DFT results

Calculations on Cs2CuMnI6 (I4/mmm) with r²SCAN+U+rVV10 yield an ab-plane effective electron mass of 0.61 mₑ and an electron effective mass me* along the c direction of 16 mₑ.
With r²SCAN, we obtain for CmPN2 (C2/c) a mh* (∥ b) of 1.1 mₑ, a hole mass 4° off [10−1] of 1.2 mₑ and a hole mass 6° off [101] of 4.9 mₑ.